Relaxed structures from a DFT study of Co on Al's site at the threading mixed (a+c) dislocation in AlN (P63mc)

They can include metastable forms and reference structures, such as a clean host or a free molecule. Learned potentials proposed many of the starting structures, and made any amorphous part.

The defect in the dipole's cell (Al335CoN336, net moment 2 μB), relaxed in r2SCAN:
672
Lattice="18.421 -18.8895 1.8583 18.7425 18.8895 -2.6399 0 0 9.9566" pbc="T T T"
N 13.558 11.788 -1.687
N 16.709 11.741 -1.462
N 22.89 11.659 -1.548
Al 27.486 7.238 -1.413
N 19.829 11.699 -1.423
Al 25.936 9.857 -1.273
N 21.552 14.378 -1.279
N 15.325 14.499 -1.327
N 18.467 14.421 -1.238
Al 26.067 4.583 -1.05
Al 24.433 7.211 -1.084
Al 13.503 9.939 -1.141
Al 15.113 7.202 -0.994
Al 22.872 9.874 -1.002
Al 24.458 12.522 -1.022
N 20.381 17.098 -0.97
N 17.297 17.153 -0.953
Al 18.26 7.214 -0.883
Al 21.367 7.203 -0.912
Al 16.657 9.919 -0.934
Al 19.785 9.896 -0.89
Al 15.149 12.655 -0.912
Al 27.89 2.036 -0.778
Al 16.837 4.514 -0.796
Al 19.96 4.518 -0.77
Al 23.037 4.521 -0.846
Al 18.3 12.601 -0.787
Al 21.403 12.571 -0.822
Al 31.402 1.26 -0.675
Al 24.848 1.852 -0.681
Al 34.487 0.987 -0.638
Al 18.684 1.817 -0.58
Al 21.771 1.818 -0.606
Al 16.958 15.332 -0.581
Al 20.064 15.284 -0.571
Al 29.58 -0.476 -0.533
Al 23.593 -0.88 -0.392
Al 26.659 -0.796 -0.402
N 31.873 4.68 -0.306
Al 18.895 18.009 -0.267
Al 9.438 0.451 -0.071
Al 33.414 3.709 -0.094
N 30.483 -4.226 0.04
Al 28.647 -3.418 0.008
N 7.095 4.414 -0.012
Al 6.547 0.776 0.056
Al 3.489 0.865 0.065
Al 27.196 -6.24 0.177
Al 13.18 -3.684 0.234
N 28.981 4.645 0.324
N 8.838 7.102 0.307
Al 5.429 3.536 0.39
Al 30.381 -6.146 0.55
N 10.376 4.27 0.484
N 27.438 7.253 0.467
N 10.411 9.92 0.463
N 8.715 -4.668 0.631
Al 8.62 3.433 0.605
N 25.896 9.883 0.612
Al 11.768 -6.374 0.707
Al 30.552 3.879 0.727
Al 7.197 6.208 0.703
N 11.968 7.117 0.66
N 7.17 -7.275 0.789
N 26.053 4.561 0.83
N 24.413 7.213 0.803
N 13.523 9.945 0.776
N 32.642 -1.57 0.924
Al 29.017 6.404 0.883
N 15.128 7.192 0.918
N 22.848 9.89 0.89
N 24.408 12.561 0.866
Al 10.256 -9.02 0.974
Al 10.271 -3.878 0.997
N 13.68 4.41 0.967
N 23.046 4.508 1.047
Al 10.365 6.124 1.048
N 18.27 7.208 1.021
N 21.365 7.201 0.984
Al 27.47 9.009 1.038
N 16.664 9.925 0.973
N 19.778 9.906 1.01
N 15.156 12.67 0.996
Al 32.256 -3.397 1.105
N 27.94 1.957 1.106
N 16.857 4.494 1.111
N 19.976 4.505 1.13
N 18.283 12.621 1.115
N 21.369 12.597 1.075
Al 8.742 -6.416 1.2
N 5.816 -4.575 1.165
N 31.425 1.394 1.223
N 24.875 1.823 1.218
Al 11.94 8.973 1.205
N 29.563 -0.522 1.337
N 34.496 1.035 1.269
N 12.502 1.609 1.331
N 15.609 1.761 1.315
N 18.706 1.799 1.323
N 21.795 1.801 1.294
Al 25.981 6.348 1.304
N 20.011 15.319 1.33
N 16.906 15.356 1.324
Al 27.622 3.747 1.385
Al 13.558 6.257 1.423
Al 24.407 8.987 1.369
Al 13.522 11.779 1.379
N 7.79 -1.97 1.498
N 20.531 -0.91 1.529
N 23.614 -0.902 1.508
N 26.677 -0.838 1.491
Al 12.163 3.438 1.544
Al 22.928 6.306 1.542
Al 15.078 9.021 1.469
Al 22.907 11.653 1.54
N 4.718 -1.837 1.606
N 11.32 -1.333 1.633
N 14.355 -0.997 1.635
N 17.444 -0.92 1.568
Al 34.261 -0.796 1.623
Al 24.617 3.632 1.636
Al 16.716 6.313 1.601
Al 19.84 6.311 1.635
Al 18.221 9.013 1.587
Al 21.331 8.99 1.554
Al 16.692 11.726 1.61
N 18.846 18.049 1.631
N 22.322 -14.388 1.713
N 19.205 -14.339 1.728
Al 7.378 -3.751 1.727
N 22.352 -3.62 1.728
Al 15.324 3.581 1.72
Al 21.552 3.61 1.75
Al 19.825 11.687 1.655
Al 15.259 14.457 1.72
N 19.25 -3.616 1.753
N 25.491 -3.593 1.783
Al 31.321 -0.504 1.755
N 9.412 0.483 1.792
Al 18.454 3.612 1.776
N 33.388 3.788 1.777
Al 18.438 14.391 1.837
Al 21.536 14.356 1.804
Al 18.833 -17.981 1.949
N 16.152 -14.268 1.884
N 20.933 -11.686 1.873
N 24.081 -11.735 1.932
N 22.553 -9.019 1.934
N 20.944 -6.317 1.874
N 24.072 -6.321 1.91
N 16.178 -3.635 1.864
N 28.707 -3.486 1.938
N 6.556 0.815 1.946
Al 23.379 0.916 1.931
Al 26.48 0.996 1.868
Al 29.579 1.389 1.906
N 17.837 -11.644 1.972
N 19.433 -8.991 1.959
N 17.847 -6.309 1.961
Al 4.387 -3.646 1.981
Al 14.13 0.832 2.011
N 3.507 0.894 1.963
Al 17.201 0.896 1.991
Al 20.287 0.905 1.972
Al 33.037 2.007 2.032
N 16.345 -8.979 2.13
N 25.698 -9.026 2.057
N 27.224 -6.264 2.084
N 13.155 -3.76 2.101
Al 17.275 17.117 2.121
Al 20.354 17.071 2.106
Al 20.73 -15.298 2.215
N 14.77 -11.606 2.246
N 14.781 -6.342 2.184
Al 19.024 -1.804 2.207
Al 22.11 -1.801 2.177
Al 25.204 -1.763 2.182
Al 28.309 -1.628 2.161
Al 11.172 0.521 2.178
Al 17.662 -15.258 2.296
Al 15.951 -1.825 2.283
Al 9.484 -1.489 2.334
Al 6.337 -1.02 2.28
Al 3.234 -0.927 2.338
N 5.451 3.571 2.298
Al 22.475 -12.617 2.426
N 13.269 -8.973 2.447
Al 20.822 -4.507 2.374
Al 23.944 -4.497 2.39
Al 12.901 -1.97 2.395
Al 19.375 -12.581 2.451
Al 20.986 -9.902 2.512
Al 19.41 -7.199 2.524
Al 22.512 -7.21 2.492
N 30.416 -6.13 2.472
Al 17.745 -4.506 2.452
Al 27.13 -4.417 2.512
N 8.634 3.435 2.494
N 30.415 3.714 2.497
Al 16.32 -12.535 2.641
Al 17.903 -9.878 2.618
Al 24.108 -9.929 2.556
Al 25.653 -7.193 2.596
N 11.716 -6.343 2.586
N 7.225 6.225 2.613
N 11.727 -11.596 2.665
Al 16.348 -7.202 2.692
Al 14.722 -4.552 2.653
Al 8.189 1.591 2.651
Al 5.106 1.741 2.658
Al 2.023 1.8 2.662
Al 27.249 -9.945 2.753
N 10.144 -3.662 2.768
Al 31.96 4.611 2.808
N 28.958 6.366 2.764
Al 14.842 -9.854 2.878
N 10.206 -8.995 2.855
Al 28.803 -7.118 2.862
N 27.423 8.984 2.921
Al 13.297 -12.481 3.036
Al 13.298 -7.208 3.009
N 32.178 -3.432 2.987
N 10.42 6.125 2.97
N 8.687 -6.362 3.079
Al 11.704 -4.555 3.102
Al 30.468 -4.31 3.095
Al 7.098 4.374 3.05
N 11.974 8.961 3.122
N 25.928 6.315 3.191
Al 11.789 -9.853 3.263
N 27.524 3.673 3.25
N 13.585 6.243 3.334
N 24.369 8.97 3.258
N 13.542 11.792 3.294
Al 10.263 -7.248 3.448
N 12.144 3.448 3.436
Al 29.089 4.623 3.441
N 22.888 6.282 3.436
Al 8.808 7.089 3.367
N 15.095 9.02 3.379
N 22.889 11.659 3.43
N 34.215 -0.77 3.516
N 24.552 3.592 3.527
N 16.712 6.3 3.506
N 19.815 6.295 3.535
N 18.218 9.014 3.491
N 21.311 8.984 3.45
Al 10.38 9.913 3.527
N 16.701 11.748 3.518
N 7.279 -3.666 3.593
N 31.297 -0.533 3.627
N 15.302 3.56 3.626
N 21.504 3.579 3.649
Al 10.422 4.297 3.569
Al 27.486 7.239 3.566
N 19.825 11.701 3.555
N 15.269 14.515 3.646
Al 8.833 -4.626 3.748
N 18.42 3.587 3.679
Al 11.949 7.126 3.72
Al 25.935 9.857 3.705
N 18.454 14.422 3.741
N 21.547 14.378 3.699
N 23.329 0.878 3.832
N 26.43 0.951 3.769
N 29.533 1.321 3.793
Al 13.499 9.943 3.84
N 18.848 -17.949 3.851
Al 7.217 -7.257 3.886
N 4.318 -3.601 3.873
N 14.102 0.798 3.907
N 17.165 0.863 3.89
N 20.243 0.871 3.873
N 33.022 2.05 3.912
Al 26.067 4.582 3.928
Al 24.433 7.211 3.894
Al 32.624 -1.67 3.996
Al 13.657 4.452 4.029
Al 15.112 7.204 3.984
Al 16.653 9.923 4.044
Al 22.872 9.875 3.976
Al 24.457 12.522 3.956
N 20.376 17.098 4.008
N 17.289 17.153 4.023
N 20.746 -15.271 4.118
N 18.981 -1.837 4.106
N 22.069 -1.835 4.078
N 25.165 -1.803 4.082
N 28.256 -1.698 4.056
N 11.153 0.552 4.054
Al 23.036 4.521 4.132
Al 18.259 7.215 4.095
Al 21.366 7.203 4.066
Al 19.784 9.897 4.088
Al 15.132 12.661 4.062
N 17.667 -15.226 4.191
N 15.909 -1.864 4.179
N 9.426 -1.384 4.236
N 6.279 -0.967 4.183
N 3.178 -0.881 4.238
Al 27.891 2.031 4.2
Al 16.836 4.514 4.182
Al 19.959 4.518 4.208
Al 18.295 12.602 4.192
Al 21.401 12.571 4.157
N 19.373 -12.561 4.348
N 22.487 -12.595 4.328
Al 5.829 -4.598 4.262
N 17.702 -4.534 4.346
N 20.789 -4.53 4.274
N 23.92 -4.521 4.296
N 12.881 -2.024 4.274
Al 34.481 0.98 4.338
Al 31.4 1.244 4.306
Al 24.847 1.851 4.296
N 20.98 -9.894 4.412
N 19.384 -7.208 4.42
N 22.501 -7.219 4.396
N 27.109 -4.45 4.423
Al 29.571 -0.496 4.445
Al 12.503 1.675 4.401
Al 15.592 1.791 4.389
Al 18.684 1.818 4.399
Al 21.771 1.818 4.372
Al 16.938 15.334 4.392
Al 20.058 15.284 4.407
N 16.303 -12.511 4.527
N 17.882 -9.871 4.51
N 24.118 -9.925 4.464
N 25.66 -7.208 4.508
N 14.66 -4.587 4.537
N 8.137 1.654 4.542
Al 17.366 -17.037 4.577
N 16.305 -7.215 4.581
Al 7.737 -2.045 4.597
Al 17.427 -0.896 4.645
Al 20.509 -0.891 4.606
Al 23.59 -0.88 4.588
Al 26.659 -0.804 4.571
N 1.977 1.842 4.562
N 5.064 1.787 4.557
N 27.276 -9.956 4.67
Al 4.688 -1.869 4.683
Al 11.29 -1.214 4.728
Al 14.341 -0.955 4.711
N 31.874 4.68 4.673
Al 18.891 18.009 4.711
Al 19.244 -14.372 4.81
Al 22.343 -14.418 4.787
N 14.803 -9.859 4.764
N 28.832 -7.138 4.778
Al 19.235 -3.598 4.831
Al 22.329 -3.601 4.802
N 13.253 -12.498 4.914
N 13.241 -7.235 4.893
Al 16.177 -3.609 4.949
Al 25.455 -3.568 4.85
Al 9.438 0.451 4.908
Al 33.413 3.705 4.883
Al 16.212 -14.308 4.977
Al 20.948 -11.699 4.951
Al 24.076 -11.748 5.001
Al 19.444 -8.989 5.04
Al 22.547 -9.017 5.009
Al 17.852 -6.295 5.044
Al 20.936 -6.305 4.952
Al 24.051 -6.306 4.983
N 11.62 -4.634 4.971
N 30.367 -4.292 4.979
Al 6.547 0.776 5.034
Al 3.488 0.865 5.043
N 7.095 4.413 4.966
Al 17.872 -11.658 5.059
N 11.742 -9.876 5.145
Al 25.677 -9.026 5.124
Al 28.619 -3.456 5.07
Al 16.373 -8.977 5.219
Al 27.192 -6.244 5.153
Al 13.18 -3.684 5.213
Al 14.826 -11.628 5.339
N 10.204 -7.278 5.328
Al 14.802 -6.321 5.279
N 28.98 4.648 5.302
N 8.837 7.099 5.285
Al 5.428 3.536 5.368
N 27.438 7.253 5.446
N 10.404 9.912 5.444
Al 13.313 -8.984 5.542
N 10.376 4.269 5.462
Al 30.348 -6.131 5.553
N 8.715 -4.667 5.609
Al 8.62 3.432 5.583
N 11.967 7.116 5.638
N 25.896 9.883 5.59
Al 11.768 -6.374 5.686
Al 30.552 3.881 5.703
Al 7.196 6.207 5.682
Al 11.787 -11.623 5.764
N 7.169 -7.275 5.767
N 26.052 4.563 5.808
N 24.412 7.213 5.781
N 13.528 9.939 5.756
N 24.409 12.561 5.844
N 32.613 -1.604 5.913
N 13.68 4.41 5.946
Al 29.017 6.405 5.862
N 15.129 7.19 5.897
N 22.848 9.89 5.868
Al 10.256 -9.02 5.952
Al 10.27 -3.878 5.975
N 23.044 4.509 6.025
Al 10.364 6.124 6.026
N 18.269 7.209 5.999
N 21.364 7.202 5.962
Al 27.47 9.009 6.016
N 16.664 9.925 5.951
N 19.778 9.906 5.988
N 15.156 12.679 5.972
N 5.814 -4.575 6.143
N 27.937 1.961 6.083
N 16.857 4.493 6.09
N 19.976 4.505 6.108
N 18.284 12.621 6.095
N 21.369 12.597 6.053
Al 8.742 -6.416 6.179
Al 32.188 -3.421 6.157
N 34.49 1.03 6.243
N 31.422 1.386 6.201
N 24.87 1.828 6.195
Al 11.94 8.973 6.181
N 29.544 -0.522 6.317
N 12.502 1.609 6.309
N 15.609 1.761 6.293
N 18.705 1.799 6.301
N 21.793 1.801 6.273
Al 25.981 6.349 6.283
Al 24.407 8.987 6.347
Al 13.518 11.781 6.349
N 20.015 15.319 6.307
N 16.917 15.36 6.296
Al 27.621 3.75 6.362
Al 13.558 6.257 6.401
Al 15.079 9.019 6.446
N 17.32 -16.997 6.475
N 7.789 -1.97 6.477
N 17.442 -0.921 6.546
N 20.527 -0.909 6.507
N 23.606 -0.9 6.487
N 26.656 -0.823 6.463
Al 12.162 3.438 6.522
Al 22.927 6.307 6.52
Al 21.331 8.99 6.533
Al 22.907 11.653 6.519
N 4.717 -1.837 6.584
N 11.319 -1.333 6.612
N 14.354 -0.997 6.614
Al 34.249 -0.802 6.597
Al 24.615 3.635 6.614
Al 16.716 6.313 6.579
Al 19.839 6.311 6.613
Al 18.221 9.013 6.565
Al 16.691 11.726 6.585
Al 19.826 11.687 6.634
N 18.85 18.05 6.609
N 22.321 -14.389 6.691
N 19.204 -14.34 6.706
Al 7.377 -3.751 6.705
N 19.246 -3.616 6.731
N 22.342 -3.62 6.706
Al 31.303 -0.51 6.735
Al 15.324 3.581 6.698
Al 21.551 3.61 6.728
Al 15.289 14.454 6.722
N 16.177 -3.636 6.842
N 25.458 -3.595 6.757
N 9.412 0.483 6.771
Al 26.473 1.004 6.843
Al 18.453 3.612 6.754
N 33.388 3.785 6.753
Al 18.444 14.393 6.813
Al 21.538 14.356 6.782
Al 18.831 -17.982 6.928
N 16.152 -14.27 6.863
N 20.933 -11.687 6.851
N 24.081 -11.736 6.911
N 19.432 -8.992 6.937
N 22.551 -9.021 6.913
N 17.846 -6.309 6.939
N 20.942 -6.318 6.853
N 24.065 -6.323 6.889
N 28.555 -3.429 6.923
N 6.555 0.816 6.924
N 3.506 0.894 6.942
Al 20.286 0.905 6.95
Al 23.376 0.918 6.909
Al 29.575 1.39 6.881
N 17.836 -11.644 6.95
N 25.696 -9.028 7.035
Al 4.385 -3.646 6.959
Al 14.129 0.832 6.989
Al 17.201 0.896 6.969
Al 33.035 2.003 7.009
N 16.345 -8.979 7.109
N 27.214 -6.262 7.064
N 13.154 -3.76 7.08
Al 28.272 -1.615 7.148
Al 17.279 17.121 7.098
Al 20.357 17.071 7.084
Al 20.729 -15.298 7.194
N 14.77 -11.606 7.224
N 14.781 -6.342 7.163
Al 19.022 -1.804 7.185
Al 22.105 -1.801 7.156
Al 25.195 -1.763 7.155
Al 11.172 0.521 7.157
Al 17.661 -15.26 7.274
Al 15.95 -1.826 7.261
Al 9.484 -1.489 7.312
Al 6.336 -1.02 7.258
Al 3.232 -0.927 7.316
N 5.451 3.571 7.276
Al 19.374 -12.582 7.43
Al 22.474 -12.618 7.404
N 13.269 -8.973 7.426
Al 17.744 -4.507 7.431
Al 20.816 -4.508 7.353
Al 23.93 -4.498 7.369
Al 12.9 -1.97 7.374
Al 20.985 -9.903 7.49
Al 24.107 -9.93 7.534
Al 19.408 -7.2 7.502
Al 22.509 -7.212 7.47
N 30.401 -6.195 7.463
Al 27.093 -4.409 7.497
N 8.633 3.435 7.473
N 30.417 3.714 7.472
Al 16.319 -12.536 7.619
N 11.727 -11.596 7.643
Al 17.903 -9.879 7.596
Al 25.649 -7.195 7.572
N 11.716 -6.343 7.565
Al 14.721 -4.552 7.631
Al 8.189 1.592 7.629
Al 5.106 1.741 7.636
Al 2.022 1.8 7.64
N 7.225 6.226 7.591
Al 27.246 -9.949 7.732
Al 16.347 -7.202 7.67
N 10.144 -3.662 7.746
N 28.959 6.366 7.742
N 10.206 -8.995 7.833
Al 28.795 -7.125 7.845
Al 31.962 4.61 7.785
Al 14.842 -9.854 7.857
N 10.42 6.126 7.948
N 27.424 8.984 7.9
Al 13.298 -12.481 8.014
Al 13.298 -7.208 7.988
Co 30.407 -4.26 8.024
Al 7.099 4.375 8.029
N 8.688 -6.363 8.058
Al 11.704 -4.555 8.08
N 32.222 -3.38 8.074
N 11.976 8.963 8.099
Al 11.79 -9.853 8.242
N 27.524 3.676 8.227
N 25.928 6.316 8.169
N 24.369 8.97 8.236
N 13.585 6.242 8.312
Al 8.809 7.09 8.346
Al 10.263 -7.248 8.427
N 12.143 3.448 8.415
Al 29.091 4.622 8.419
N 22.888 6.282 8.415
N 15.098 9.017 8.358
N 21.312 8.984 8.429
N 34.229 -0.755 8.488
N 24.553 3.593 8.506
Al 10.421 4.297 8.548
N 16.712 6.299 8.485
N 19.816 6.294 8.514
N 18.221 9.011 8.469
Al 10.384 9.914 8.505
N 7.279 -3.666 8.571
N 31.3 -0.511 8.602
N 15.302 3.56 8.605
N 21.504 3.579 8.627
Al 8.833 -4.626 8.726
N 26.431 0.955 8.748
N 18.42 3.586 8.658
Al 11.95 7.127 8.698
N 18.846 -17.95 8.829
N 23.33 0.879 8.811
N 29.534 1.335 8.771
Al 7.217 -7.257 8.864
N 4.32 -3.601 8.851
N 14.103 0.798 8.885
N 17.165 0.863 8.868
N 20.243 0.871 8.851
N 33.027 2.056 8.891
Al 32.638 -1.628 8.982
N 11.153 0.552 9.032
Al 13.657 4.452 9.007
N 20.746 -15.271 9.096
N 18.982 -1.837 9.084
N 22.07 -1.835 9.057
N 25.17 -1.801 9.06
N 28.261 -1.671 9.052
N 17.666 -15.228 9.169
Al 5.829 -4.598 9.24
N 15.909 -1.864 9.157
N 9.427 -1.384 9.214
N 6.279 -0.966 9.161
N 3.18 -0.881 9.216
N 19.373 -12.561 9.326
N 22.487 -12.595 9.307
N 17.702 -4.534 9.325
N 20.791 -4.529 9.253
N 23.925 -4.519 9.278
N 12.881 -2.024 9.253
N 20.981 -9.894 9.39
N 24.119 -9.923 9.442
N 19.384 -7.208 9.398
N 22.503 -7.218 9.375
N 27.122 -4.441 9.42
Al 12.503 1.675 9.379
Al 15.593 1.791 9.368
N 16.303 -12.511 9.505
N 17.882 -9.871 9.489
N 25.665 -7.204 9.487
N 14.66 -4.587 9.516
N 8.138 1.654 9.52
N 1.979 1.843 9.54
N 5.065 1.788 9.536
Al 17.362 -17.039 9.554
N 27.278 -9.953 9.65
N 16.305 -7.215 9.559
Al 7.737 -2.045 9.575
Al 17.427 -0.896 9.624
Al 20.51 -0.891 9.585
N 14.804 -9.86 9.743
Al 4.689 -1.869 9.661
Al 11.29 -1.214 9.707
Al 14.341 -0.955 9.69
Al 19.243 -14.373 9.788
Al 22.343 -14.417 9.765
N 28.842 -7.127 9.768
Al 19.236 -3.598 9.81
Al 22.331 -3.601 9.781
Al 25.46 -3.562 9.833
N 13.253 -12.498 9.892
Al 20.948 -11.699 9.93
N 13.241 -7.235 9.872
Al 20.937 -6.305 9.93
N 11.621 -4.634 9.949
Al 16.177 -3.609 9.927
Al 16.212 -14.309 9.955
Al 17.872 -11.658 10.037
Al 24.077 -11.747 9.98
Al 19.444 -8.989 10.018
Al 22.547 -9.016 9.987
Al 17.852 -6.296 10.023
Al 24.054 -6.305 9.961
N 11.742 -9.876 10.123
Al 25.679 -9.024 10.103
Al 16.373 -8.977 10.197
Al 14.826 -11.628 10.317
N 10.205 -7.278 10.306
Al 14.802 -6.321 10.257
Al 13.313 -8.984 10.52
Al 11.788 -11.623 10.742
N 17.324 -16.994 11.452
